With LDA, we obtain for a (100)-oriented surface of LiMnPO4 (I-4, No. 82) (4.8-Å-thick slab) an electron affinity of 2.88 eV.
In experiments on PbSe (Fm-3m), the electron affinity is 4.2 eV. With HSE06@PBE, we obtain for a sheet of PbSe (Cmcm) (4 layers) an electron affinity of 3.40 eV.
With r2SCAN+D4, we obtain for the (11-20) surface of BeZn2SSe2 (P3m1) (7.6 Å film) an electron affinity of 3.11 eV.
Calculations on the (11-20) surface of NaYbS2 (R-3m) (7.8 Å film) with PBE (remark: 4f levels left out) yield an electron affinity of 2.50 eV.
With PBE, we obtain for a sheet of Bi2As2S3Te3 (remark: doubtful) an electron affinity of 5.41 eV.
With PBE, we obtain for a (11-20)-oriented surface of AgGaSbCl (R3m, No. 160) (6.5-Å-thick slab) an electron affinity of 4.13 eV.
Experiment gives ZrO2 (phase not stated) an electron affinity of 2.07 eV. With PBE0@PBE, we obtain for a (100)-oriented surface of tetragonal ZrO2 (9.1-Å-thick slab) an electron affinity of 1.16 eV.
Calculations on the (11-20) surface of H2Cd2O2BrCl (P3m1) (7.4 Å film) with HSE06 yield an electron affinity of 3.69 eV.